## Si(100)-(2×1), with one H on each dimer atom, then modified (added HF: 1.7 per nm²), recoil ejection of SiF2 from the surface, kick along the outward normal to the group SiF2 as a whole, which has 2 Si-Si bonds to the surface and whose Si lies 1.38 Å below the highest atom, 1.18 nm² cell at 0 K
r²SCAN results
mean length of its Si-Si bonds to the surface (before the kick): 2.34 Å
mean Si-F bond length within the group (before the kick): 1.60 Å
net Bader (AIM) charge on the group in the pre-recoil state: -0.30 e